Relaxed structures from a DFT study of these cases:
- HfCl4 adsorbed on a full inhibitor layer of octylphosphonic acid (bound by OctPO3H2 + OH* → PC8H18O3* + H2O; 4.1 per nm²) on amorphous SiO2 with 4.1 OH per nm²
- the reaction [C8H17O3P]H* + HfCl4 → [C8H17O3P]HfCl3* + HCl at a full inhibitor layer of octylphosphonic acid (bound by OctPO3H2 + OH* → PC8H18O3* + H2O; 4.1 per nm²) on amorphous SiO2 with 4.1 OH per nm²
- HfCl4 adsorbed on a full inhibitor layer of octylphosphonic acid (bound by OctPO3H2 + OH* → PC8H18O3* + H2O; 4.1 per nm²), less one molecule per cell, on amorphous SiO2 with 4.1 OH per nm²
- the reaction O-H* + HfCl4 → O-HfCl3* + HCl at a full inhibitor layer of octylphosphonic acid (bound by OctPO3H2 + OH* → PC8H18O3* + H2O; 4.1 per nm²), less one molecule per cell, on amorphous SiO2 with 4.1 OH per nm²
- the reaction [C8H17O3P]H* + HfCl4 → [C8H17O3P]HfCl3* + HCl at a full inhibitor layer of octylphosphonic acid (bound by OctPO3H2 + OH* → PC8H18O3* + H2O; 4.1 per nm²), less one molecule per cell, on amorphous SiO2 with 4.1 OH per nm²

They can include metastable forms and reference structures, such as a clean host or a free molecule. Learned potentials proposed many of the starting structures, and made any amorphous part.

A slab (C40Cl4H97HfO70P5Si29), relaxed in r2SCAN+rVV10 with the first 34 atoms held:
246
Lattice="12.0481 0 0 -0.1842 12.0409 0 0 0 35" pbc="T T F"
H 6.495 8.504 6
H 1.397 2.37 6.221
H 5.891 4.253 6.189
H 11.44 11.547 6.236
O 0.269 11.591 6.618
O 0.771 2.226 6.933
O 8.161 3.645 7.092
H 10.633 4.226 7.212
Si 6.606 3.958 7.436
Si 6.571 8.685 7.449
Si 0.771 0.764 7.654
O 7.192 10.182 7.743
H 2.94 4.14 7.884
Si 9.444 3.98 8.027
O 5.941 2.668 8.147
O 7.549 7.546 8.092
O 5.076 8.57 8.086
O 2.237 0.405 8.21
O 6.488 5.182 8.481
O 9.145 0.083 8.704
O 11.695 0.874 8.784
O 9.067 5.368 8.81
O 3.884 10.753 8.875
O 9.703 2.679 8.951
Si 7.654 6.183 8.968
Si 7.948 10.878 9.001
Si 3.326 0.06 9.346
Si 10.2 1.178 9.301
Si 4.285 9.267 9.312
O 8.806 9.659 9.647
O 2.968 8.441 9.835
O 6.863 11.426 10.101
O 5.329 9.28 10.562
O 2.308 11.819 10.685
Si 2.995 4.294 9.326
O 2.948 5.887 9.47
O 4.47 1.17 9.664
Si 5.356 2.528 9.68
O 4.376 3.764 9.978
O 1.793 3.552 10.122
O 7.351 6.426 10.55
Si 2.819 7.023 10.581
O 10.277 1.084 10.91
O 6.474 2.638 10.884
Si 9.23 9.476 11.199
O 1.375 6.823 11.296
O 10.725 10 11.429
O 11.697 3.249 11.485
Si 1.267 3.305 11.637
O 4.133 7.007 11.552
O 9.01 7.98 11.735
Si 7.121 11.46 11.691
O 8.986 3.169 11.789
Si 10.414 2.371 11.9
Si 4.948 8.382 11.894
Si 7.669 7.092 11.991
Si 2.018 0.302 12.136
Si 7.556 2.452 12.087
O 8.255 10.408 12.076
O 7.824 0.86 12.167
O 1.953 1.933 12.211
O 0.331 11.833 12.339
O 6.395 7.998 12.502
O 1.623 4.586 12.583
O 5.851 11.089 12.627
Si 11.417 10.623 12.748
Si 1.104 6.123 12.75
O 3.907 9.206 12.821
O 7.948 6.098 13.223
O 11.62 6.145 13.325
O 0.198 9.375 13.344
O 2.762 11.606 13.256
O 10.695 1.888 13.4
O 7.191 2.797 13.664
O 1.87 7.189 13.721
O 10.332 11.286 13.767
Si 3.317 10.232 13.926
Si 5.939 11.101 14.245
O 3.997 5.063 14.429
Si 1.084 8.473 14.354
Si 10.388 0.721 14.47
O 6.312 0.563 14.705
O 7.225 10.173 14.696
H 3.073 4.857 14.763
Si 11.079 6.6 14.809
O 9.558 7.057 14.81
Si 7.409 1.72 14.872
O 6.27 5.892 14.942
Si 7.963 6.41 14.851
O 2.243 9.472 14.868
O 4.578 10.564 14.889
O 8.864 1.037 14.975
O -0.003 7.815 15.371
H 9.968 9.607 15.414
O 1.616 4.811 15.457
P 4.918 5.58 15.563
H 4.346 7.863 15.574
O 7.434 7.866 15.645
O 11.406 0.782 15.688
Cl 2.684 1.813 15.946
O 8.417 5.181 15.9
O 11.237 5.364 15.886
P 7.694 9.345 15.931
H 3.116 6.862 16.319
C 4.197 7.048 16.289
C 9.36 9.831 16.291
H 9.276 10.922 16.348
O 6.985 2.278 16.381
P 0.519 4.676 16.444
O 4.997 4.465 16.63
O 0.03 3.253 16.795
H 4.484 1.154 16.927
Hf 0.648 1.269 17.089
O 6.787 9.727 17.124
H 10.175 3.534 17.225
H 5.861 4.511 17.211
O 5.216 0.658 17.354
P 8.405 4.848 17.421
H 10.314 8.253 17.393
H 3.968 9.44 17.356
H 6.964 10.688 17.411
Cl 1.192 11.04 17.387
O 7.62 0.127 17.571
P 6.632 1.278 17.562
O 9.258 3.534 17.57
H 5.784 7.641 17.637
C 10.042 9.296 17.557
H 10.99 9.835 17.612
C 4.71 7.45 17.676
H 0.866 6.569 17.854
H 9.113 0.528 17.956
O 7.037 4.65 17.969
C 0.863 5.483 18.002
H 3.017 5.4 18.063
H 10.208 6.256 18.131
H 8.643 7.045 18.054
C 3.981 8.703 18.165
C 9.154 6.138 18.384
H 4.574 6.622 18.376
H 2.928 8.456 18.359
H 2.247 3.904 18.51
Cl 10.295 0.811 18.572
C 2.174 4.989 18.616
H 0.033 5.239 18.67
H 8.4 8.826 18.901
C 9.307 9.439 18.889
H 8.963 10.468 19.028
C 6.656 2.083 19.145
H 5.983 2.939 19.146
H 5.64 9.587 19.187
H 7.668 2.474 19.276
Cl 1.123 1.762 19.419
C 4.593 9.356 19.401
H -0.113 10.23 19.562
H 4.094 10.318 19.568
H 10.668 8.075 19.842
C 8.939 5.937 19.9
H 6.62 0.066 19.989
C 2.281 5.336 20.092
H 8.101 5.257 20.076
C 10.199 9.04 20.066
H 4.427 5.133 20.208
H 2.252 6.426 20.223
H 5.199 1.031 20.337
C 6.288 1.076 20.254
H 8.631 6.898 20.32
H 10.431 4.432 20.374
H 11.03 6.082 20.369
C 11.293 10.035 20.426
H 4.943 7.537 20.524
H 3.531 3.678 20.623
H 1.403 4.935 20.616
C 3.537 4.77 20.74
C 10.173 5.461 20.655
C 4.513 8.535 20.682
H 10.842 10.999 20.687
H 8.911 1.839 20.852
H 3.458 8.378 20.937
H 9.571 8.872 20.95
H 7.076 9.727 20.866
H 1.963 10.479 21.021
H 8.644 0.187 21.357
H 0.49 8.548 21.374
C 8.428 1.231 21.624
C 6.921 1.453 21.594
H 7.083 8.145 21.621
C 0.106 9.557 21.587
H 6.699 2.501 21.824
C 6.75 9.182 21.759
C 5.227 9.199 21.859
H 4.883 10.238 21.95
C 1.276 10.49 21.875
H 0.905 11.519 21.937
H 10.998 2.026 22.102
C 3.649 5.124 22.216
C 9.997 5.575 22.164
H 5.773 4.811 22.343
H 3.675 6.215 22.32
H 6.448 0.859 22.384
H 9.584 6.567 22.392
H 9.253 4.848 22.514
H -0.013 6.11 22.53
H 11.534 9.457 22.489
H 10.853 0.369 22.641
H 2.743 4.787 22.738
H 4.801 3.412 22.774
H 11.709 4.401 22.76
H 4.939 8.703 22.792
C 10.599 1.402 22.912
C 4.867 4.5 22.884
C 11.3 5.405 22.935
H 8.51 9.781 22.901
C 9.083 1.553 22.961
C 7.421 9.777 22.99
H 2.415 9.11 23.105
H 7.099 10.81 23.147
C 2.016 10.127 23.154
H 1.141 2.327 23.324
H 8.83 2.581 23.251
H 2.853 10.802 23.346
H 8.669 0.906 23.744
H 1.086 0.664 23.898
H 1.674 6.687 23.902
H 7.159 9.213 23.889
H 1.347 10.171 24.018
C 0.763 1.682 24.123
H 6.217 6.631 24.055
C 11.293 1.767 24.218
H 4.501 6.959 24.304
C 5.025 4.846 24.362
C 11.136 5.635 24.432
H 10.999 2.782 24.506
C 5.329 6.318 24.613
H 10.704 6.631 24.596
H 5.828 4.235 24.786
H 10.404 4.92 24.823
H 4.11 4.562 24.896
C 1.366 6.658 24.949
H 10.934 1.11 25.017
H 0.866 4.559 24.989
H 1.243 1.985 25.055
C 0.39 5.519 25.222
H 0.91 7.624 25.184
H 2.271 6.56 25.552
H 5.515 6.513 25.671
H 0.16 5.494 26.291

A slab (C40Cl3H96HfO70P5Si29), relaxed in r2SCAN+rVV10 with the first 34 atoms held:
244
Lattice="12.0481 0 0 -0.1842 12.0409 0 0 0 35" pbc="T T F"
H 6.495 8.504 6
H 1.397 2.37 6.221
H 5.891 4.253 6.189
H 11.44 11.547 6.236
O 0.269 11.591 6.618
O 0.771 2.226 6.933
O 8.161 3.645 7.092
H 10.633 4.226 7.212
Si 6.606 3.958 7.436
Si 6.571 8.685 7.449
Si 0.771 0.764 7.654
O 7.192 10.182 7.743
H 2.94 4.14 7.884
Si 9.444 3.98 8.027
O 5.941 2.668 8.147
O 7.549 7.546 8.092
O 5.076 8.57 8.086
O 2.237 0.405 8.21
O 6.488 5.182 8.481
O 9.145 0.083 8.704
O 11.695 0.874 8.784
O 9.067 5.368 8.81
O 3.884 10.753 8.875
O 9.703 2.679 8.951
Si 7.654 6.183 8.968
Si 7.948 10.878 9.001
Si 3.326 0.06 9.346
Si 10.2 1.178 9.301
Si 4.285 9.267 9.312
O 8.806 9.659 9.647
O 2.968 8.441 9.835
O 6.863 11.426 10.101
O 5.329 9.28 10.562
O 2.308 11.819 10.685
Si 2.994 4.296 9.327
O 2.961 5.888 9.474
O 4.473 1.168 9.667
Si 5.36 2.528 9.682
O 4.371 3.758 9.98
O 1.785 3.563 10.124
O 7.353 6.429 10.547
Si 2.827 7.025 10.585
O 10.286 1.073 10.91
O 6.484 2.656 10.88
Si 9.233 9.481 11.196
O 1.382 6.817 11.298
O 10.737 9.997 11.39
O 11.711 3.227 11.529
Si 1.281 3.308 11.645
O 4.135 7.019 11.562
O 9.018 7.985 11.732
Si 7.115 11.459 11.697
O 9.01 3.161 11.781
Si 10.423 2.346 11.916
Si 4.956 8.391 11.904
Si 7.679 7.095 11.985
Si 2.021 0.311 12.131
Si 7.57 2.463 12.081
O 8.265 10.417 12.078
O 7.816 0.867 12.152
O 1.979 1.94 12.211
O 0.324 11.86 12.323
O 6.407 7.999 12.5
O 1.637 4.589 12.588
O 5.856 11.086 12.645
Si 11.449 10.608 12.7
Si 1.122 6.126 12.758
O 3.926 9.213 12.849
O 7.976 6.091 13.203
O 11.64 6.152 13.338
O 0.275 9.376 13.255
O 2.748 11.607 13.253
O 10.677 1.833 13.42
O 7.249 2.828 13.661
O 1.894 7.202 13.716
O 10.358 11.217 13.745
Si 3.316 10.247 13.937
Si 1.106 8.49 14.325
Si 5.897 11.178 14.27
Si 10.328 0.636 14.442
O 4.026 5.059 14.356
O 6.194 0.681 14.618
H 3.095 4.88 14.677
Si 7.973 6.417 14.827
Si 11.092 6.643 14.807
O 9.566 7.06 14.804
O 7.161 10.253 14.772
O 8.793 0.902 14.897
Si 7.396 1.717 14.852
O 6.28 5.898 14.896
O 2.239 9.491 14.881
O 4.547 10.619 14.916
O -0.011 7.884 15.336
O 1.651 4.954 15.399
H 9.843 9.727 15.402
P 4.939 5.548 15.508
O 7.432 7.882 15.55
O 11.285 0.676 15.733
H 4.375 7.835 15.66
Cl 2.734 1.874 15.828
O 8.399 5.205 15.914
O 11.278 5.451 15.931
P 7.615 9.343 15.956
H 3.114 6.789 16.292
C 4.195 6.969 16.306
C 9.265 9.901 16.31
O 7.133 2.273 16.378
P 0.56 4.692 16.366
H 9.11 10.984 16.387
O 0.064 3.24 16.502
O 5.035 4.391 16.528
Hf 0.648 1.294 16.889
H 10.198 3.673 17.119
H 4.492 1.824 17.178
H 5.853 4.422 17.159
O 6.674 9.545 17.154
O 6.562 11.974 17.228
H 6.545 10.559 17.347
P 8.381 4.88 17.437
H 10.244 8.354 17.454
H 4.054 9.295 17.524
C 10.035 9.42 17.541
H 11.01 9.912 17.484
Cl 1.402 11.211 17.465
P 6.61 1.373 17.592
O 9.358 3.654 17.613
C 4.679 7.251 17.73
H 5.766 7.377 17.738
O 5.151 1.842 17.904
H 3.042 4.762 17.948
O 7.035 4.556 17.985
C 0.939 5.258 18.021
H 1.081 6.345 17.99
H 8.423 7.119 18.047
H 10.053 6.452 18.09
C 4.024 8.515 18.29
C 9.016 6.259 18.371
H 4.467 6.388 18.366
H 2.03 3.469 18.537
H 2.958 8.323 18.478
C 2.176 4.554 18.58
H 0.068 5.052 18.651
H 8.554 1.587 18.88
H 8.393 9.271 18.939
C 9.381 9.741 18.881
H 9.202 10.823 18.94
C 7.491 1.72 19.097
Cl 11.921 1.671 19.114
H 7.336 2.767 19.361
H 5.75 9.198 19.357
H 0.152 9.799 19.406
C 4.686 9.046 19.559
H 4.274 10.037 19.785
H 4.59 4.542 19.892
C 8.872 6.063 19.891
C 2.476 4.928 20.025
H 10.402 8.223 20.018
H 7.039 11.787 19.954
H 7.998 5.44 20.107
H 2.577 6.017 20.113
C 10.212 9.3 20.084
C 7.017 0.788 20.223
H 10.302 4.464 20.223
H 10.986 6.082 20.227
H 11.384 11.101 20.231
H 5.931 0.875 20.329
H 8.66 7.037 20.334
C 11.542 10.017 20.251
H 3.64 3.162 20.391
C 3.743 4.246 20.526
C 10.119 5.494 20.554
H 4.886 7.146 20.567
H 1.626 4.641 20.658
H 9.666 1.453 20.778
C 4.525 8.159 20.787
H 2.2 10.126 20.914
H 3.457 8.061 21.018
H 9.613 9.444 20.992
H 7.183 8.973 21.056
H 9.217 11.87 21.379
C 0.204 9.636 21.542
C 9.187 0.887 21.583
C 7.683 1.119 21.558
H 0.389 8.552 21.562
H 1.338 11.456 21.647
C 1.521 10.379 21.735
H 7.481 2.166 21.806
H 6.172 4.125 21.758
H 6.977 7.419 21.84
C 4.079 4.539 21.982
C 6.776 8.49 21.952
C 5.267 8.694 22.012
H 11.736 1.788 22.053
H 4.188 5.62 22.124
C 10.056 5.562 22.075
H 5.047 9.762 22.129
H 5.206 2.742 22.237
H 7.208 0.521 22.345
H 0.104 5.922 22.258
C 5.347 3.814 22.416
H 9.729 6.57 22.366
H 11.592 9.842 22.397
H 11.709 4.246 22.518
H 9.294 4.871 22.454
H 11.632 0.147 22.644
H 3.244 4.229 22.625
C 11.401 5.278 22.73
C 11.348 1.179 22.879
C 9.83 1.292 22.904
H 4.886 8.207 22.918
H 9.551 2.33 23.134
H 8.572 8.84 23.134
H 2.438 9.009 23.146
C 2.174 10.067 23.074
C 7.496 9.02 23.184
H 3.085 10.647 23.23
H 1.804 2.322 23.267
H 7.345 10.097 23.294
H 1.909 6.452 23.394
H 7.071 5.719 23.532
H 9.423 0.681 23.719
H 1.886 0.652 23.817
C 5.756 4.03 23.87
H 1.491 10.289 23.9
H 5.435 6.181 23.998
C 1.49 1.64 24.062
H 6.558 3.328 24.12
H 7.121 8.539 24.092
C 12.02 1.609 24.176
C 6.226 5.448 24.171
C 11.407 5.513 24.235
H 11.032 6.524 24.441
H 11.651 2.601 24.458
H 4.911 3.772 24.521
C 1.724 6.443 24.47
H 1.148 4.372 24.599
H 10.696 4.824 24.707
H 1.345 7.429 24.749
C 0.739 5.35 24.871
H 11.719 0.934 24.985
H 1.962 1.968 24.991
H 2.69 6.305 24.961
H 6.55 5.549 25.208
H 0.635 5.346 25.96

A slab (C40Cl3H96HfO70P5Si29), relaxed in r2SCAN+rVV10 with the first 34 atoms held:
244
Lattice="12.0481 0 0 -0.1842 12.0409 0 0 0 35" pbc="T T F"
H 6.495 8.504 6
H 1.397 2.37 6.221
H 5.891 4.253 6.189
H 11.44 11.547 6.236
O 0.269 11.591 6.618
O 0.771 2.226 6.933
O 8.161 3.645 7.092
H 10.633 4.226 7.212
Si 6.606 3.958 7.436
Si 6.571 8.685 7.449
Si 0.771 0.764 7.654
O 7.192 10.182 7.743
H 2.94 4.14 7.884
Si 9.444 3.98 8.027
O 5.941 2.668 8.147
O 7.549 7.546 8.092
O 5.076 8.57 8.086
O 2.237 0.405 8.21
O 6.488 5.182 8.481
O 9.145 0.083 8.704
O 11.695 0.874 8.784
O 9.067 5.368 8.81
O 3.884 10.753 8.875
O 9.703 2.679 8.951
Si 7.654 6.183 8.968
Si 7.948 10.878 9.001
Si 3.326 0.06 9.346
Si 10.2 1.178 9.301
Si 4.285 9.267 9.312
O 8.806 9.659 9.647
O 2.968 8.441 9.835
O 6.863 11.426 10.101
O 5.329 9.28 10.562
O 2.308 11.819 10.685
Si 2.996 4.305 9.324
O 3.006 5.902 9.47
O 4.476 1.166 9.662
Si 5.361 2.526 9.684
O 4.362 3.752 9.983
O 1.764 3.63 10.123
O 7.377 6.423 10.56
Si 2.805 7.027 10.576
O 10.287 1.079 10.906
O 6.48 2.673 10.88
Si 9.235 9.503 11.198
O 1.353 6.8 11.264
O 10.725 10.052 11.382
O 11.701 3.245 11.512
Si 1.265 3.325 11.64
O 4.102 7.016 11.607
O 9.011 3.178 11.746
O 9.032 8.003 11.74
Si 7.116 11.478 11.7
Si 10.418 2.355 11.914
Si 4.965 8.409 11.907
Si 7.71 7.095 12
Si 2.022 0.332 12.122
O 7.817 0.886 12.139
O 1.99 1.959 12.147
Si 7.578 2.483 12.078
O 8.247 10.416 12.078
O 0.329 11.89 12.336
O 6.396 7.961 12.493
O 1.621 4.6 12.606
Si 1.076 6.129 12.734
Si 11.433 10.652 12.706
O 5.863 11.107 12.659
O 3.941 9.208 12.86
H 4.23 5.758 12.981
O 0.264 9.39 13.2
O 2.794 11.62 13.196
O 8.022 6.13 13.251
O 10.664 1.847 13.406
O 11.642 6.112 13.398
O 7.271 2.876 13.649
O 4.236 5.105 13.715
O 1.859 7.212 13.678
O 10.348 11.236 13.76
Si 3.342 10.289 13.919
Si 1.088 8.534 14.285
Si 5.918 11.257 14.285
Si 10.352 0.671 14.476
O 6.194 0.763 14.598
O 2.228 9.541 14.827
O 7.243 10.422 14.802
O 8.796 0.94 14.888
Si 7.421 1.775 14.863
O 6.281 5.974 14.926
Si 8.035 6.472 14.877
Si 11.211 6.583 14.923
O 9.662 6.928 14.928
O 4.576 10.637 14.905
P 4.846 5.592 15.062
H 3.872 7.697 15.067
Cl 2.781 1.839 15.2
O 0.004 7.943 15.322
O 7.454 8.004 15.354
H 9.937 9.933 15.487
O 11.34 0.648 15.721
H 2.842 6.458 15.766
C 3.857 6.868 15.777
P 7.675 9.42 15.91
O 4.728 4.299 15.977
O 11.698 5.528 16.046
H 11.541 1.543 16.116
O 8.273 5.371 16.12
O 7.153 2.343 16.378
C 9.378 9.608 16.366
O 11.582 3.061 16.458
H 5.508 4.364 16.629
H 9.702 8.582 16.554
O 1.744 4.325 16.802
P 0.187 4.304 16.914
H 2.917 9.089 17.04
O 6.744 9.618 17.121
H 11.776 10.609 17.141
C 4.19 7.354 17.19
H 5.126 7.915 17.193
O 6.585 0.01 17.255
Hf 3.174 2.921 17.258
H 6.544 10.638 17.3
H 9.498 11.516 17.399
P 6.406 1.471 17.519
O 4.956 1.962 17.474
H 2.11 7.623 17.556
C 9.691 10.459 17.596
O 6.446 4.944 17.676
P 8.04 5.224 17.654
C 3.026 8.212 17.683
H 4.302 6.501 17.861
H 7.759 7.598 17.851
C 11.157 10.262 17.973
H 11.356 9.186 18.088
O 8.83 4.173 18.29
H 9.041 10.153 18.422
H 5.962 4.814 18.521
C 8.192 6.814 18.471
H 3.848 10.614 18.547
C 11.872 4.689 18.619
H 9.263 7.018 18.589
Cl 1.92 1.529 18.658
H 10.785 4.694 18.717
H 9.191 1.747 18.775
H 0.076 6.839 18.783
H 11.552 0.017 19.138
C 7.074 1.909 19.111
H 0.167 3.791 19.149
H 1.55 5.915 19.051
C 3.118 8.674 19.13
H 8.41 0.232 19.235
H 7.105 2.992 19.197
Cl 3.956 4.341 19.19
C 0.472 5.923 19.24
C 11.574 10.986 19.245
H 5.063 9.624 19.338
H 0.614 10.907 19.343
C 8.439 1.306 19.436
C 4 9.897 19.365
H 2.104 8.925 19.461
H 6.401 6.731 19.669
H 6.318 1.546 19.815
C 7.482 6.826 19.83
H 3.442 7.843 19.77
H 7.576 8.974 19.944
H 4.538 0.451 20.029
H 7.796 5.963 20.429
H 10.974 9.372 20.548
C 10.929 10.47 20.526
H 9.863 10.729 20.55
H 9.433 3.567 20.589
C 7.75 8.113 20.602
C 0.234 5.936 20.748
C 3.664 10.585 20.682
H 2.595 10.834 20.676
C 8.835 1.527 20.897
H 8.809 8.151 20.885
C 4.451 11.863 20.922
H 9.822 1.08 21.046
H 11.203 5.993 20.952
H 5.518 11.624 21.026
H 0.563 4.97 21.148
H 0.648 8.022 21.145
C 8.865 2.992 21.328
H 7.847 3.396 21.309
H 2.037 6.962 21.283
H 8.143 0.973 21.547
C 0.966 7.034 21.502
H 5.829 8.357 21.54
H 3.808 9.891 21.521
H 11.894 0.077 21.665
C 6.878 8.249 21.844
H 0.583 10.644 21.833
C 11.606 11.031 21.773
H 11.458 3.332 21.922
H 3.119 0.942 21.981
C 4.146 0.602 22.135
H 7.333 10.333 22.116
H 4.764 1.483 22.327
H 6.932 7.324 22.431
H 11.092 1.798 22.674
C 9.467 3.219 22.712
C 7.288 9.422 22.725
C 10.951 2.878 22.782
H 9.338 4.275 22.984
C 0.761 6.943 23.007
H 9.832 11.082 22.971
H 3.976 12.023 23.036
H 8.309 9.25 23.086
C 10.861 10.717 23.062
H 1.567 3.552 23.202
H 11.737 7.008 23.228
H 10.785 9.627 23.177
H 1.083 5.953 23.352
H 8.917 2.641 23.465
H 2.569 8.009 23.456
H 1.124 8.998 23.513
H 5.387 9.989 23.563
H 7.919 12.028 23.665
C 1.521 8.013 23.781
C 6.362 9.633 23.918
H 6.426 0.398 24.02
H 1.288 1.99 23.961
C 1.086 3.06 24.052
C 11.636 3.338 24.062
H 11.713 0.373 24.232
H 11.462 4.412 24.195
C 11.503 11.325 24.301
H 6.178 8.664 24.395
H 0.486 10.981 24.426
C 7.154 12.013 24.444
H 11.17 2.846 24.924
H 1.571 3.416 24.963
C 6.912 10.6 24.965
H 7.676 0.634 25.243
H 10.952 11.066 25.208
C 1.469 7.836 25.297
H 7.851 10.194 25.36
H 11.541 6.951 25.529
H 11.55 8.715 25.55
H 1.973 6.901 25.565
H 2.045 8.639 25.768
H 6.217 10.642 25.81
C 0.054 7.826 25.864
H 0.066 7.809 26.955
